Calculated properties

Q: What does LAK on r²SCAN geometries give for a Ga atom (bonded to 4 O; 2.43 Å from the defect) at interstitial H (charge -1; as a hydroxyl; nearest metals Ga at 2.4 Å, Zn at 2.5 Å, Zn at 2.6 Å, In at 2.7 Å and In at 2.8 Å) in amorphous InGaZnO4 (cooled at 3 K/ps) (remark: such values missed their lab check; a learned potential made the glass; metals trap two of the electrons, and in HSE06 such forms are almost never as stable as charge +1; includes a lasting rearrangement of the glass)?
A: The ⁷¹Ga quadrupolar coupling constant C_Q is -14.5 MHz.